First-principles data

a-InGaZnO₄ at a low density of 5.53 g/cm³, O atom (bonded to 2 Ga and 1 Zn; 2.72 Å from the defect) at interstitial H (charge -1; as H on metal; nearest metals Zn at 1.6 Å, Zn at 2.0 Å, Zn at 2.6 Å, Ga at 3.1 Å and Ga at 3.2 Å)
functional: HSE06 on r2SCAN geometries
remark: such values missed their lab check; a learned potential made the glass; usually not the lowest form at this charge
quadrupole coupling C_Q of ¹⁷O: -5.37 MHz

amorphous In-Ga-Zn oxide (In:Ga:Zn = 2:3:1), O atom (bonded to 1 In and 2 Ga; 2.84 Å from the defect) at an O vacancy holding two H (charge +2; as one H on metal and a hydroxyl; the missing O was bonded to 2 In, 1 Ga and 1 Zn; nearest metals Ga at 1.8 Å, In at 2.2 Å, Zn at 2.5 Å, In at 2.5 Å and In at 3.6 Å)
functional: r²SCAN
remark: such values missed their lab check; a learned potential made the glass
quadrupole coupling C_Q of ¹⁷O: 5.62 MHz
field-gradient asymmetry η: 0.35

non-crystalline Ga₂O₃, O atom (bonded to 3 Ga; 2.84 Å from the defect) at interstitial H (charge +1; as a hydroxyl; nearest metals Ga at 2.4 Å, Ga at 2.5 Å, Ga at 3.0 Å, Ga at 3.3 Å and Ga at 3.4 Å)
functional: LAK on r2SCAN geometries
remark: such values missed their lab check; a learned potential made the glass
quadrupole coupling C_Q of ¹⁷O: 5.67 MHz

amorphous ternary oxide containing indium and zinc in a mole ratio of 1 to 2, O atom (bonded to 1 In and 3 Zn at 1.97 to 2.07 Å), quenched structure 1, no defects
functional: r2SCAN with semicore states
remark: such values missed their lab check; a learned potential made the glass; the sign means little, as η is near 1
quadrupole coupling C_Q of ¹⁷O: 2.48 MHz

amorphous ternary oxide containing indium and zinc in a mole ratio of 1 to 1, O atom (bonded to 3 In and 1 Zn; 2.76 Å from the defect) at an O vacancy holding two H (charge +2; as one H on metal and a hydroxyl; the missing O was bonded to 4 In; nearest metals In at 2.0 Å, In at 2.1 Å, In at 2.4 Å, In at 2.6 Å and In at 3.5 Å)
functional: r²SCAN
remark: such values missed their lab check; a learned potential made the glass
quadrupole coupling C_Q of ¹⁷O: 1.68 MHz
field-gradient asymmetry η: 0.79

amorphous indium gallium zinc oxide with an atomic ratio of In:Ga:Zn = 2:2:1, O atom (of a hydroxyl; neighbours Ga at 1.82 Å (which has 4 O), In at 2.13 Å (6 O); H at 1.010 Å; 1.01 Å from the defect) at interstitial H (charge +1; as a hydroxyl; nearest metals Ga at 2.3 Å, Ga at 2.3 Å, Zn at 2.4 Å, Zn at 2.5 Å and In at 2.6 Å)
functional: r²SCAN
remark: such values missed their lab check; a learned potential made the glass; includes a lasting rearrangement of the glass
quadrupole coupling C_Q of ¹⁷O: 5.19 MHz
field-gradient asymmetry η: 0.41

amorphous indium gallium zinc oxide with an atomic ratio of In:Ga:Zn = 5:1:3, O atom (bonded to 3 In and 1 Zn; 2.57 Å from the defect) at an O vacancy holding one H (charge +1; as H on metal; the missing O was bonded to 3 In and 1 Zn; nearest metals Zn at 1.6 Å, In at 2.1 Å, In at 2.6 Å, Zn at 3.0 Å and In at 3.0 Å)
functional: LAK on r2SCAN geometries
remark: such values missed their lab check; a learned potential made the glass
quadrupole coupling C_Q of ¹⁷O: 2.16 MHz

non-crystalline In₂O₃, O atom (bonded to 4 In; 3.58 Å from the defect) at interstitial H (charge -1; as a hydroxyl; nearest metals In at 2.6 Å, In at 2.7 Å, In at 2.8 Å, In at 2.9 Å and In at 3.0 Å)
functional: HSE06 on r2SCAN geometries
remark: such values missed their lab check; a learned potential made the glass; metals trap two of the electrons, and in HSE06 such forms are almost never as stable as charge +1; includes a lasting rearrangement of the glass
quadrupole coupling C_Q of ¹⁷O: 2.21 MHz

amorphous ternary oxide containing indium and gallium in a mole ratio of 2 to 1, O atom (bonded to 1 In and 2 Ga at 1.83 to 2.13 Å), quenched structure 1, no defects
functional: HSE06 on r2SCAN geometries
remark: such values missed their lab check; a learned potential made the glass
quadrupole coupling C_Q of ¹⁷O: 6.07 MHz

amorphous indium gallium zinc oxide with an atomic ratio of In:Ga:Zn = 1:2:1, O atom (bonded to 1 Ga and 3 Zn at 1.91 to 2.10 Å), quenched structure 2, no defects
functional: HSE06 on r2SCAN geometries
remark: such values missed their lab check; a learned potential made the glass
quadrupole coupling C_Q of ¹⁷O: -4.07 MHz

amorphous indium gallium zinc oxide with an atomic ratio of In:Ga:Zn = 3:1:1, O atom (bonded to 4 In; 3.42 Å from the defect) at an O vacancy holding two H (charge +2; as one H on metal and a hydroxyl; the missing O was bonded to 3 In; nearest metals In at 1.8 Å, In at 2.5 Å, In at 2.7 Å, Zn at 3.3 Å and In at 3.5 Å)
functional: LAK on r2SCAN geometries
remark: such values missed their lab check; a learned potential made the glass
quadrupole coupling C_Q of ¹⁷O: -2.45 MHz

amorphous ternary oxide containing indium and gallium in a mole ratio of 3 to 1, O atom (bonded to 1 In and 2 Ga at 1.84 to 2.08 Å), quenched structure 2, no defects
functional: r²SCAN
remark: such values missed their lab check; a learned potential made the glass
quadrupole coupling C_Q of ¹⁷O: 5.62 MHz
field-gradient asymmetry η: 0.10

amorphous indium gallium zinc oxide with an atomic ratio of In:Ga:Zn = 2:1:2, O atom (bonded to 1 Ga and 3 Zn; 2.97 Å from the defect) at an O vacancy (charge 0; the missing O was bonded to 2 In and 2 Zn; nearest metals Zn at 1.6 Å, Zn at 1.7 Å, In at 1.9 Å, In at 2.6 Å and Ga at 3.4 Å)
functional: HSE06 on r2SCAN geometries
remark: such values missed their lab check; a learned potential made the glass
quadrupole coupling C_Q of ¹⁷O: 2.39 MHz

amorphous In-Zn oxide (In:Zn = 5:1), O atom (bonded to 3 In and 1 Zn; 2.72 Å from the defect) at an O vacancy holding two H (charge +2; as one H on metal and a hydroxyl; the missing O was bonded to 4 In and 1 Zn; nearest metals Zn at 2.0 Å, In at 2.3 Å, In at 2.6 Å, In at 2.7 Å and In at 2.8 Å)
functional: HSE06 on r2SCAN geometries
remark: such values missed their lab check; a learned potential made the glass
quadrupole coupling C_Q of ¹⁷O: 1.27 MHz

amorphous indium gallium zinc oxide with an atomic ratio of In:Ga:Zn = 1:4:1, O atom (bonded to 2 Ga and 1 Zn; 3.86 Å from the defect) at interstitial H (charge +1; as a hydroxyl; nearest metals In at 2.5 Å, In at 2.7 Å, Ga at 3.0 Å, In at 3.2 Å and In at 3.3 Å)
functional: HSE06 on r2SCAN geometries
remark: such values missed their lab check; a learned potential made the glass
quadrupole coupling C_Q of ¹⁷O: 5.25 MHz

amorphous indium gallium zinc oxide with an atomic ratio of In:Ga:Zn = 1:1:4, O atom (bonded to 1 In and 3 Zn at 1.92 to 2.19 Å) (the higher in coupling of 2 such), quenched structure 3, no defects
functional: LAK on r2SCAN geometries
remark: such values missed their lab check; a learned potential made the glass
quadrupole coupling C_Q of ¹⁷O: 3.42 MHz

amorphous indium gallium zinc oxide with an atomic ratio of In:Ga:Zn = 5:1:6, O atom (bonded to 1 In, 1 Ga and 1 Zn; 2.79 Å from the defect) at an O vacancy (charge +2; the missing O was bonded to 1 In, 1 Ga and 2 Zn; nearest metals In at 2.2 Å, Zn at 2.6 Å, Zn at 2.8 Å, Ga at 2.9 Å and Zn at 3.0 Å)
functional: HSE06 on r2SCAN geometries
remark: such values missed their lab check; a learned potential made the glass; the structure isn't a minimum in HSE06
quadrupole coupling C_Q of ¹⁷O: 3.17 MHz

amorphous In-Ga-Zn oxide (In:Ga:Zn = 3:1:2), O atom (bonded to 3 In and 1 Zn at 2.05 to 2.40 Å), defect-free, quenched sample 2
functional: LAK on r2SCAN geometries
remark: such values missed their lab check; a learned potential made the glass
quadrupole coupling C_Q of ¹⁷O: 3.93 MHz

amorphous indium gallium zinc oxide with an atomic ratio of In:Ga:Zn = 4:2:3, O atom (bonded to 3 In and 1 Zn at 2.03 to 2.31 Å), quenched structure 1, no defects
functional: r²SCAN
remark: such values missed their lab check; a learned potential made the glass
quadrupole coupling C_Q of ¹⁷O: 2.70 MHz
field-gradient asymmetry η: 0.84

amorphous indium gallium zinc oxide with an atomic ratio of In:Ga:Zn = 1:3:2, O atom (bonded to 2 Ga and 1 Zn; 3.45 Å from the defect) at an O vacancy (charge +2; the missing O was bonded to 1 Ga and 2 Zn; nearest metals Zn at 2.4 Å, Zn at 2.6 Å, Ga at 2.8 Å, Ga at 3.4 Å and Ga at 3.4 Å)
functional: LAK on r2SCAN geometries
remark: such values missed their lab check; a learned potential made the glass
quadrupole coupling C_Q of ¹⁷O: 5.99 MHz

amorphous indium gallium zinc oxide with an atomic ratio of In:Ga:Zn = 1:3:6, O atom (bonded to 1 In, 1 Ga and 2 Zn; 3.42 Å from the defect) at an O vacancy holding one H (charge -1; as H on metal; the missing O was bonded to 2 Ga and 1 Zn; nearest metals Ga at 1.8 Å, Zn at 2.0 Å, Ga at 2.4 Å, Zn at 2.5 Å and Zn at 3.1 Å)
functional: r²SCAN
remark: such values missed their lab check; a learned potential made the glass; it may ionize in a larger cell; metals trap two of the electrons, and in HSE06 such forms are almost never as stable as charge +1
quadrupole coupling C_Q of ¹⁷O: -2.48 MHz
field-gradient asymmetry η: 0.70

amorphous ternary oxide containing indium and gallium in a mole ratio of 1 to 1, O atom (bonded to 3 Ga; 3.48 Å from the defect) at an O vacancy holding two H (charge +2; as one H on metal and a hydroxyl; the missing O was bonded to 1 In and 2 Ga; nearest metals In at 2.0 Å, Ga at 2.2 Å, Ga at 2.2 Å, Ga at 3.2 Å and In at 3.3 Å)
functional: LAK on r2SCAN geometries
remark: such values missed their lab check; a learned potential made the glass; the structure isn't a minimum in HSE06
quadrupole coupling C_Q of ¹⁷O: 5.53 MHz

amorphous In-Ga-Zn oxide (In:Ga:Zn = 1:1:2), O atom (bonded to 1 In and 3 Zn at 1.94 to 2.14 Å), defect-free, quenched sample 4
functional: r2SCAN with semicore states
remark: such values missed their lab check; a learned potential made the glass
quadrupole coupling C_Q of ¹⁷O: -1.45 MHz

amorphous ternary oxide containing indium and zinc in a mole ratio of 1 to 5, O atom (bonded to 1 In and 3 Zn; 3.01 Å from the defect) at an O vacancy holding one H (charge -1; as H on metal; the missing O was bonded to 4 Zn; nearest metals Zn at 1.8 Å, Zn at 1.9 Å, Zn at 2.2 Å, Zn at 2.8 Å and Zn at 3.4 Å)
functional: HSE06 on r2SCAN geometries
remark: such values missed their lab check; a learned potential made the glass; it may ionize in a larger cell; metals trap two of the electrons, and in HSE06 such forms are almost never as stable as charge +1
quadrupole coupling C_Q of ¹⁷O: -1.93 MHz